HgIn4As4Se [R3m], +0.75% shear deformation between [0001] and [1-100]; HSE06; calculated energy band gap 0.27 eV
YZr2Co2 [I4/mmm]; PBEsol; calculated energy band gap 0.00 eV
B2 barium selenide; DD-RSH-CAM; calculated energy band gap 2.30 eV; vs measured: BaSe (cubic): band gap = 3.6 eV (70 K, direct)
PtRu8 [I4/mmm]; HSE06; calculated energy band gap 0.00 eV
Ti2HfS4Se2 [Cm]; HSE12; calculated energy band gap 0.95 eV
Cs4CdZnSn2 [C2/m], cell parameters taken from Rb4CdZnSn2; PBEsol (remark: doubtful: the gap is so narrow that the bands may be crossed or inverted); calculated energy band gap 0.08 eV
Fe3N8 [R-3m], ferromagnetic alignment; r2SCAN; calculated energy band gap 0.00 eV
MgCu2SnTe4 [Amm2]; HSE06; calculated energy band gap 0.00 eV
CrPt7 [I4/mmm], uniaxial [001] strain of -3%; PBEsol; calculated energy band gap 0.00 eV
C8H5NiS5 [P2_1], under an applied pressure of 6 GPa; r2SCAN+D3(BJ) (remark: doubtful: the gap is so narrow that the bands may be crossed or inverted); calculated energy band gap 0.13 eV
In2Al4PSb5 [Cm], -3.6% biaxial strain in (001), no Poisson relaxation; HSE06; calculated energy band gap 1.19 eV
CdHg3Te4 [I-42m]; LDA; calculated energy band gap 0.00 eV
MoMn2B4 [Immm]; PBEsol; calculated energy band gap 0.00 eV
titanium triselenide [Cmcm]; r2SCAN+rVV10; calculated energy band gap 0.00 eV
Y3Ru2Au [P4/mmm]; HSEsol; calculated energy band gap 0.00 eV
MnIrZn4 [C2/m]; PBEsol; calculated energy band gap 0.00 eV
SiSn [Cm], under biaxial strain of -0.5% in the (001) plane; PBEsol; calculated energy band gap 0.00 eV
SrPbZn2O2S2 [P3m1], uniaxially strained by +2.4% along [11-20], zero transverse strain; GLLB-SC; calculated energy band gap 4.00 eV
AuPd2CoSn2 [P3m1]; LDA; calculated energy band gap 0.00 eV
CuNi5Zn2 [I4/mmm], cell parameters taken from CuNi5Al2; r2SCAN+rVV10; calculated energy band gap 0.00 eV
Zn2OCl2 [Fddd], uniaxial [001] strain of +1.5%; r2SCAN0; calculated energy band gap 4.97 eV
AlIn2N2P [Imm2]; HSE06; calculated energy band gap 0.79 eV
Ta8Co3NiAl12 [R-3m], at 2.5 GPa; PBEsol; calculated energy band gap 0.00 eV
CoAl5 [P-3m1]; PBEsol; calculated energy band gap 0.00 eV
Mg2CdZnS4 [P3m1], P3m1-type order, 20% pairs of dissimilar atoms; r2SCAN; calculated energy band gap 2.47 eV
ZrSe [P6_3/mmc]; WC; calculated energy band gap 0.00 eV
MgHgTe2 [Pmn2_1], uniaxial [010] strain of +1.5%; HSE06; calculated energy band gap 1.30 eV
WSbBi [C2/m]; HSE06; calculated energy band gap 0.00 eV
Ag6AsPTe8 [Pm]; LDA; calculated energy band gap 0.00 eV
Y3ScO6 [R-3], +2.25% biaxial strain in the (10-10) plane; HSE06; calculated energy band gap 5.96 eV
Y3ScGa2Se6 [Cm], under biaxial strain of -0.8% in the (100) plane; r2SCAN+SOC; calculated energy band gap 0.00 eV
La4Sn3 [R-3], cell parameters taken from La4Zn3; PBEsol; calculated energy band gap 0.00 eV